Computed values

the aqueous oxidation of the Si-H bond of SiH3-H by H2O2 with F⁻, 3 further explicit waters, etchant at 1 mol/L, its parts already together, multistep oxidation by LC-ωPBE-D3(BJ)/SMD//B3LYP-D4 (remark: this method missed its lab check) => activation free energy at 25 °C (largest rise from the reactants or any earlier minimum) 141.2 kJ/mol, log₁₀(k_TST/s⁻¹) per bond (25 °C, [preassociated etchant] = 1 M) -11.9
hydrolysis of the Si–Si bond in the SiGe cluster model SiF3-Si(GeH3)3 in aqueous solution, 3 further explicit waters, in pure water, an alternative to the lowest path found, associative path by ωB97M-V/SMD//B3LYP-D4 (remark: this method missed its lab check) => activation free energy at 25 °C (largest rise from the reactants or any earlier minimum) 78.1 kJ/mol
hydrolytic cleavage of the Si-C linkage of Si(OH)3-C6H5 by H3O⁺(aq) (cluster model, low-k film as deposited or plasma-treated), 3 further explicit waters, etchant at 1 mol/L, direct path with no adduct by r2SCAN-D4/SMD//B3LYP-D4 (remark: this method missed its lab check; probably too high, as the hydronium must stay beside the bond) => activation free energy at 25 °C (largest rise from the reactants or any earlier minimum) 107.6 kJ/mol, log10 k (Eyring, per bond, k in s⁻¹, 25 °C, 1 M etchant) -6.0
Si-N bond breaking by H2O (aqueous, Si3N4 cluster model Si(OH)3-NHSiH3), no further explicit waters, etchant at 1 mol/L, an alternative to the lowest path found, associative path by ωB97M-V/C-PCM//B3LYP-D4 (remark: this method missed its lab check; ωB97M-V's Si-N barriers are far below those from measured etch rates) => activation free energy at 25 °C (largest rise from the reactants or any earlier minimum) 135.0 kJ/mol